Calculated properties

DFT (PBEsol) predicts that randomly placed interstitial C atoms in Ru (P63/mmc) (6.2 per 100 lattice sites) has a typical C–C nearest-neighbor distance of 3.27 Å, a typical separation of C from its nearest Ru neighbour of 1.98 Å and a typical Ru–Ru nearest-neighbor distance of 2.60 Å. DFT (PBEsol) gives randomly placed C atoms on Si sites in NiSi (Pnma) (6.2 per 100 lattice sites, or 12% of the Si sites) a typical C–C nearest-neighbor distance of 3.01 Å, a typical separation of C from its nearest Si neighbour of 2.75 Å, a typical separation of C from its nearest Ni neighbour of 1.94 Å, a typical Si–Si nearest-neighbor distance of 2.61 Å, a typical separation of Si from its nearest Ni neighbour of 2.27 Å and a typical Ni–Ni nearest-neighbor distance of 2.52 Å. DFT (PBEsol) gives a random distribution of interstitial carbon in Ta (Im-3m) (6.0 for every 100 atomic sites of the perfect crystal) a typical C–C nearest-neighbor distance of 4.18 Å, a typical separation of C from its nearest Ta neighbour of 2.05 Å and a typical Ta–Ta nearest-neighbor distance of 2.77 Å. DFT (PBEsol) gives C randomly substituted for N in TaN (P-6m2) (5.9 defects per 100 lattice sites, i.e. 12% of the N sublattice) a typical C–C nearest-neighbor distance of 2.95 Å, a typical separation of C from its nearest N neighbour of 2.87 Å, a typical separation of C from its nearest Ta neighbour of 2.21 Å, a typical N–N nearest-neighbor distance of 2.86 Å, a typical separation of N from its nearest Ta neighbour of 2.21 Å and a typical Ta–Ta nearest-neighbor distance of 2.86 Å. DFT (PBEsol) predicts that a random distribution of interstitial carbon in RhAl (Pm-3m) (11.8 for every 100 atomic sites of the perfect crystal) (remark: a cell changed shape, which a film might not allow; not fully relaxed) has a typical C–C nearest-neighbor distance of 3.02 Å, a typical separation of C from its nearest Al neighbour of 1.95 Å, a typical separation of C from its nearest Rh neighbour of 2.05 Å, a typical Al–Al nearest-neighbor distance of 2.84 Å, a typical separation of Al from its nearest Rh neighbour of 2.51 Å and a typical Rh–Rh nearest-neighbor distance of 2.86 Å. DFT (PBEsol) predicts that randomly placed interstitial C atoms in WSi2 (I4/mmm) (12.2 per 100 lattice sites) (remark: the interstitials may not be on their most stable site; a cell changed shape, which a film might not allow) has a typical C–C nearest-neighbor distance of 3.07 Å, a typical separation of C from its nearest W neighbour of 2.07 Å, a typical separation of C from its nearest Si neighbour of 1.86 Å, a typical W–W nearest-neighbor distance of 3.14 Å, a typical separation of W from its nearest Si neighbour of 2.52 Å and a typical Si–Si nearest-neighbor distance of 2.55 Å. DFT (PBEsol) gives C randomly substituted for Si in NiSi₂ (Fm-3m) (12.1 defects per 100 lattice sites, i.e. 18% of the Si sublattice) (remark: the lattice partly rebuilt itself on relaxing; a cell changed shape, which a film might not allow; not fully relaxed) a typical C–C nearest-neighbor distance of 3.01 Å, a typical separation of C from its nearest Ni neighbour of 1.98 Å, a typical separation of C from its nearest Si neighbour of 1.90 Å, a typical Ni–Ni nearest-neighbor distance of 2.95 Å, a typical separation of Ni from its nearest Si neighbour of 2.26 Å and a typical Si–Si nearest-neighbor distance of 2.52 Å.